Calculated properties

- Ba2ZnO2I2 (No. 12): r2SCAN orientation-averaged phonon thermal conductivity at 300 K 1.452 W/(m K), mean phonon thermal conductivity κ_ph at 300 K, excluding phonon-isotope scattering 1.456 W/(m K)
- WRu5 (P-62m): r2SCAN+rVV10 theoretical band-gap energy 0.0 eV